Crystal  System  Method  Remark  Segregation energy relative to a substitutional site in bulk W (negative = favorable segregation) [eV]
Ru at the Σ9 (114)[1-10] symmetric tilt grain boundary in bcc W  substituting for W 2.1 Å from the boundary plane, one solute atom per 0.85 nm²  DFT-r2SCAN  this method missed its lab check  -0.99